DFT results

r2SCAN+rVV10 run on C10H8Cl2N2O2 (space group Cc, #9) finished: m_e* (DOS) = 3.1 m_0, effective conduction band density of states (300 K) = 1.4e+20 cm^-3, spacing of the two lowest CBs = 0.10 eV, effective mass of a hole (m*_h) = 19 m_0, hole density-of-states effective mass = 13 m_0, valence-band effective DOS at 300 K = 1.2e+21 cm^-3
r2SCAN+rVV10 run on SrLaAgS3 (space group C2/m, #12) finished: m_e* (DOS) = 0.54 m_0, effective conduction band density of states (300 K) = 9.9e+18 cm^-3, spacing of the two lowest CBs = 0.59 eV, effective mass of a hole (m*_h) = 0.70 m_0, hole density-of-states effective mass = 1.6 m_0, valence-band effective DOS at 300 K = 4.9e+19 cm^-3